DFT results

[PBE0@PBE] SnSi₂ (space group I4̄m2): calculated energy gap = 1.38 eV
[WC] AlGa₃P₂Sb₂ (space group Cm) (remark: doubtful: it includes the strain energy of another functional's geometry): ΔH_f = 0.00 eV per atom
[GGA-PBEsol] AlNbO₄ (aluminum niobate) (space group P2₁/c) (remark: doubtful): CBM effective mass = 1.14 m_e
[WC] HfGeN2 (space group C2/m): average DOS within approximately ±0.2 eV of the Fermi level = 0.114 states/eV per atom